[PET-MAD-S 1.6 (machine-learned potential)] Cd3HgZn2Te6 (space group Cm), +2% biaxial strain in the (100) plane: E_strained − E_unstrained = 3.494 meV/atom, mean in-plane stress σ∥ (positive = tensile) = 0.834 GPa